| Compound | Space group | Case | Method | Remark | Defect formation enthalpy ΔHf [eV] |
|---|---|---|---|---|---|
| CaMg14Zr | P4/mmm | neutral Mg vacancy (site 2 of 5), 32-atom cell, from the pure elements | HSE06 hybrid DFT | doubtful: it includes the strain energy of another functional's geometry | 0.8 |